Within r2SCAN+U, Fe2P2O7 (P-1) is found to have an elastic stiffness constant C44 of 67.2 GPa, an elastic stiffness constant C55 of 58.7 GPa, an elastic stiffness constant C66 of 82.4 GPa, an elastic stiffness constant C14 of -5.7 GPa, an elastic stiffness constant C15 of 12.9 GPa and an elastic stiffness constant C16 of 13.7 GPa.
Within HSE06, C15H11AsOS2 (Cc, no. 9) is found to have a theoretical bandgap energy of 3.28 eV.